Computed values

Q: What does r2SCAN+rVV10 give for the (1 1 2) facet of Ag3CuMg4Sb4 (space group #120) (remark: may be polar)?
A: The surface energy per unit area is 0.79 J/m2.

Q: What does DFT-r2SCAN give for the (1 0 0) facet of tricobalt phosphide (Co3P) (space group #62)?
A: The WF is 4.35 eV.

Task: estimate the r2SCAN+rVV10 result for AlIn4N5 (space group #36).
Answer: modulus of rigidity (G) 67 GPa and Young's modulus (Y) 175 GPa

Task: estimate the HSEsol, of the electrons alone, at long wavelengths result for TiZnCuCsSe4 (space group #7).
Answer: RI 2.133 and birefringence magnitude 0.450

Q: What does Boltzmann equation in r2SCAN, with S's mass set to 20 give for cooperite (platinous sulfide) (temperature: 300, mass of: S, mass: 20.0)?
A: The relative coherence contribution to the lattice thermal conductivity at 300 K (BTE, r2SCAN, one element's mass changed) is 0.19 %, the 4-phonon to total scattering rate ratio τ_4ph⁻¹/τ_tot⁻¹ for heat-carrying modes with one element's mass rescaled (phonon BTE, r2SCAN, 300 K) is 7.6 %, the phonon mean free path at 50% cumulative lattice thermal conductivity at 300 K (BTE, r2SCAN, one element's mass changed) is 183.8 nm, the κL along a at 300 K (BTE, r2SCAN, one element's mass modified) is 72.41 W m⁻¹ K⁻¹, the b-axis lattice thermal conductivity at 300 K (BTE, r2SCAN) with the atomic mass of one element changed is 72.41 W m⁻¹ K⁻¹ and the c-axis lattice thermal conductivity at 300 K from the Boltzmann transport equation in r2SCAN with the atomic mass of one element altered is 69.05 W m⁻¹ K⁻¹.

Task: estimate the DFT-HSE06 result for phosphoryl nitride (PON) (space group #9).
Answer: calculated smallest direct band-gap energy Eg,dir 7.30 eV

Q: What does DFT-HSE06 give for Ra2Pb (space group Fm-3m)?
A: The calculated energy gap is 0.00 eV.

Q: What does the Bethe-Salpeter equation (on r2SCAN's bands) give for GaAl(H2S)BrCl5·H2O (space group #2)?
A: The BSE binding energy of the lowest singlet exciton is 1.784 eV, the exciton singlet–triplet splitting is 357.1 meV, the oscillator strength of the first bright exciton along its strongest polarization direction is 0.3 per nm³, the total oscillator strength density of the lowest-lying bright exciton is 0.10 per nm³, the energy difference ΔE between the first non-dark singlet state and the lowest singlet state is 5 meV and the E(first bright exciton) − E(S1) is 5 meV.

Task: estimate the DFT-HSE06 result for ZnBeS2 (space group I-42d).
Answer: calculated energy gap 4.15 eV

Measurements on WO3 (P21/c) find a bulk modulus of 27 GPa.
Q: What does DFT-r2SCAN give for tungstic oxide (WO3) (space group #193)?
A: The K0 is 144 GPa.

Q: What does strained cells' levels (r2SCAN, without spin-orbit coupling) give for B2CS (space group #122)?
A: The valence-band deformation potential is 3.6 eV.

Q: What does DFT-r2SCAN give for Zn4NdGe (space group #187)?
A: The modulus of rigidity (G) is 31.6 GPa and the Young's modulus (Y) is 83.8 GPa.